{"formula": "RhGeS", "sg": "P21/c, No. 14", "xc": "PET-MAD-S 1.6 (machine-learned potential)", "Voigt–Reuss–Hill shear modulus [GPa]": 79.01, "Young's modulus E in the Hill approximation [GPa]": 196.4, "Voigt-Reuss-Hill Poisson ratio ν_VRH": 0.243, "isotropic aggregate VP [km s⁻¹]": 5.798, "aggregate shear-wave velocity VS [km s⁻¹]": 3.378, "ΘD (elastic) [K]": 437.4}
{"formula": "Zr8In4Zn3Ga", "sg": "I4/mmm, No. 139", "xc": "PET-OMat-S (machine-learned potential)", "Voigt–Reuss–Hill shear modulus [GPa]": 37.21, "Young's modulus E in the Hill approximation [GPa]": 98.44, "elastic stiffness c11 [GPa]": 127.2, "elastic stiffness c12 [GPa]": 72.78, "elastic stiffness c13 [GPa]": 78.55, "elastic stiffness c33 [GPa]": 118.7}
{"formula": "V7Ni", "sg": "I4/mmm", "xc": "MACE-MPA-0 (machine-learned potential)", "Voigt–Reuss–Hill shear modulus [GPa]": 51.20, "Young's modulus E in the Hill approximation [GPa]": 141.3, "elastic stiffness c11 [GPa]": 259.8, "elastic stiffness c12 [GPa]": 173.0, "elastic stiffness c13 [GPa]": 157.4, "elastic stiffness c33 [GPa]": 275.2}
{"formula": "V7Ge", "sg": "I4/mmm", "xc": "PET-OMat-S (machine-learned potential)", "Voigt–Reuss–Hill shear modulus [GPa]": 37.47, "Young's modulus E in the Hill approximation [GPa]": 104.8, "elastic stiffness c11 [GPa]": 228.0, "elastic stiffness c12 [GPa]": 144.0, "elastic stiffness c13 [GPa]": 144.7, "elastic stiffness c33 [GPa]": 223.7}
{"formula": "Sr2In6Sn", "sg": "P-3m1, No. 164", "xc": "PBEsol", "Voigt–Reuss–Hill shear modulus [GPa]": 18.22, "Young's modulus E in the Hill approximation [GPa]": 47.73, "elastic stiffness c11 [GPa]": 67.42, "elastic stiffness c12 [GPa]": 30.11, "elastic stiffness c13 [GPa]": 28.94, "elastic stiffness c33 [GPa]": 66.56}
{"formula": "AgNi2SbTe4", "sg": "I-42m, No. 121", "xc": "SevenNet-l3i5 (machine-learned potential)", "Voigt–Reuss–Hill shear modulus [GPa]": 5.94, "Young's modulus E in the Hill approximation [GPa]": 17.25, "elastic stiffness c11 [GPa]": 65.00, "elastic stiffness c12 [GPa]": 56.25, "elastic stiffness c13 [GPa]": 55.44, "elastic stiffness c33 [GPa]": 69.30}
{"formula": "Sr3Rh7Cu2", "sg": "R-3m, No. 166", "xc": "PET-OMat-S (machine-learned potential)", "Voigt–Reuss–Hill shear modulus [GPa]": 42.33, "Young's modulus E in the Hill approximation [GPa]": 112.8, "elastic stiffness c11 [GPa]": 169.2, "elastic stiffness c12 [GPa]": 90.58, "elastic stiffness c13 [GPa]": 77.19, "elastic stiffness c33 [GPa]": 181.4}
{"formula": "Cs2PtBr6", "sg": "Fm-3m, No. 225", "case": "constrained to the Cs2NpBr6 lattice", "xc": "r2SCAN", "Voigt–Reuss–Hill shear modulus [GPa]": 4.25, "Young's modulus E in the Hill approximation [GPa]": 10.13, "elastic stiffness c11 [GPa]": 10.49, "elastic stiffness c12 [GPa]": 2.97, "elastic stiffness c44 [GPa]": 4.62}